Calculated properties

Calculations on Al4MnRh2 (R-3m) with PET-OMat-S (machine-learned potential) yield an elastic constant C44 of 53.81 GPa, a VRH Poisson's ratio of 0.296, an aggregate compressional wave velocity VP of 6.244 km/s, a transverse sound velocity vt of the polycrystalline aggregate of 3.361 km/s and a Debye temperature from elastic constants of 454.0 K. With r²SCAN, we obtain for Cu3O12V4Y (Im-3) a volume of 9.7 Å3/atom.